{"formula": "tetragonal germanium oxide", "case": "(Ga_{Ge} + N_{O}) complex, charge +4, C1 symmetry, further mode above the host's phonon bands: the 3rd highest of 3, largest on an O with 3 Ge as neighbours", "xc": "DFT-r2SCAN", "harmonic wavenumber [cm-1]": 887}
{"formula": "gaseous GaOI", "case": "name: iodooxogallium", "xc": "binary-encounter-Bethe (BEB) theory on G0W0 levels//ωB97X-D3(BJ)", "remark": "this method missed its lab check", "peak total electron-impact ionization cross section [Å²]": 9.58}
{"formula": "bare Mo(110)", "case": "band of the antisymmetric C-H stretch of CH3 bonded to O (2 modes per cell) at the reacting site before the step OMe* + H* → MeOH (earlier: MeOH dissociates at a bond to H), 1.1 nm² cell", "xc": "DFT-PBEsol", "remark": "such values missed their lab check in r2SCAN+rVV10", "harmonic wavenumber (intensity-weighted mean) [cm-1]": 3027}
{"formula": "OH-covered amorphous SiO₂ (4.1 nm⁻²)", "case": "etch step (*O)3SiF + HF(g) + NH3(g) → (*O)2SiF2 + *OH + NH3(g) (HF breaking the Si-O back bond, with NH3 as the proton's relay), one Si at the site coordinated before the step to F at 1.59 Å and O at 1.60, 1.63 and 1.63 Å, 1.45 nm² simulation cell", "xc": "ωB97M-V//r2SCAN+rVV10", "remark": "not checked against measurements; a better way to the gas may need less; one patch of a glass that a learned potential made; one site of one small amorphous model; the reference surface relaxed to a lower form; the surface is metastable, as it has a lower form", "desorption energy of the gaseous product [eV]": 0.69}
{"formula": "Si/Ce co-doped tetragonal Hf₀.₅Zr₀.₅O₂ (P42/nmc) with 6.25% Si and 6.25% Ce on the cation sites", "case": "cell and ions relaxed to zero stress, single Hf₁₄Zr₁₄Si₂Ce₂O₆₄ SQS cell", "xc": "DFT-HSE06", "remark": "not checked against measurements; the tetragonal cell is distorted, and is tetragonal only on average; the cell is held, and may deform if free", "mean optical permittivity": 4.53}
{"formula": "beta-gallia", "sg": "C2/m", "case": "Ta_{Ga} defect, charge +1, spin 1/2, on the Ga site with 6 O at a mean 2.00 Å, about Cs symmetry, nucleus: O with 2 Ga at 1.85 to 1.97 Å and 1 Ta at 2.01 Å, 2.01 Å from the atom with the most spin, mean of 2 alike", "xc": "DFT-HSE06", "remark": "sensitive to the k-mesh", "isotropic ¹⁷O hyperfine coupling a [MHz]": 4.17, "axial ¹⁷O hyperfine coupling b (A∥ = a + 2b) [MHz]": -4.34, "net spin on the atom (in its Voronoi cell) [electrons]": 0.049, "net s spin on the atom (in its PAW sphere) [electrons]": -0.001, "net p spin on the atom (in its PAW sphere) [electrons]": 0.002}
{"formula": "reactant complex of the gas-phase abstraction Rh(C2H4)2(acac) + NH2 → Rh(CH3C(O)CHC(CH2)O)(C2H4)2 + NH3", "case": "doublet; acac: acetylacetonate", "xc": "PW6B95-D3(BJ)//ωB97X-D3(BJ)", "remark": "not checked against measurements", "enthalpy at 298 K relative to the separated reactants [kJ/mol]": -46.1}
{"formula": "hydroxylated hexagonal La2O3(0001), with 10.0 OH per nm²", "case": "C atom (bonded to 3 H and C; one of 2 alike) of intact adsorbed iPrOH, coverage 0.83 per nm²", "xc": "PBEsol ΔSCF on r2SCAN+rVV10 geometries", "remark": "its lab check passed, but had no case like this; one of several forms of this termination; the surface is metastable, as it has a lower form; a little less sure, as it converged slowly", "core-level C 1s binding energy (from the vacuum level of the adsorbate-free surface, calibrated to one measured line) [eV]": 289.08}
{"formula": "GaAs (gallium(III) arsenide)", "sg": "F-43m", "case": "Ga-core undissociated 60° dislocation with O on the As site,, Burgers vector 1/2⟨110⟩, line along ⟨110⟩, glide plane (111), core structure: glide set, with a 5/7 ring and a single period, one defect per 16.0 Å of line", "xc": "HSE06 on r2SCAN geometries", "remark": "not checked against measurements", "most stable charge state (at the core, Fermi level at mid-gap) [e]": -1, "most stable charge state (in the bulk, Fermi level at mid-gap) [e]": 1, "transition level above the bulk valence band (+1/-1, in the bulk) [eV]": 0.97}
{"formula": "the reaction H2O* → OH* + H* on Ru(0001) precovered with 1.3 hfac per nm²", "case": "1.59 nm² cell, hfac: hexafluoroacetylacetonate", "xc": "harmonic transition-state theory on r2SCAN+rVV10//rev-vdW-DF2", "remark": "the same calculation in rev-vdW-DF2 missed its lab check on clean surfaces' barriers; the barrier may be too high, as the path starts above the reactants' lowest state; any barrier to entering the layer is left out", "log10 of the reaction probability per collision from the gas (300 °C, if the layer doesn't block it)": -2.7}
{"formula": "step Si₃H₈* + Br* → SiH₃SiH₂SiH₂* + HBr* on tetragonal MoSi₂(110) terminated by Mo/Si", "xc": "harmonic transition-state theory on optB88-vdW//rev-vdW-DF2", "remark": "the same calculation in rev-vdW-DF2 missed its lab check on barriers; an adsorbate has partly split", "log10 of the forward rate constant in s⁻¹ (200 °C, per site at unit coverages)": 1.1, "log10 of the forward rate constant in s⁻¹ (300 °C, per site at unit coverages)": 3.2, "log10 of the forward rate constant in s⁻¹ (400 °C, per site at unit coverages)": 4.7}
{"formula": "interface-adjacent O vacancy for o-Hf₀.₅Zr₀.₅O₂(100) on a-Al₂O₃", "case": "2.1 Å into orthorhombic Hf₀.₅Zr₀.₅O₂ from interface 1, site bonded to 2 Hf + 1 Zr", "xc": "HISS", "remark": "one site in one model; the same calculation in HSE06 missed its lab check", "transition level above valence band of orthorhombic Hf0.5Zr0.5O2 (+2/+1) [eV]": 4.72, "transition level above valence band of orthorhombic Hf0.5Zr0.5O2 (+1/0) [eV]": 5.12, "transition level above valence band of orthorhombic Hf0.5Zr0.5O2 (0/-2) [eV]": 6.12}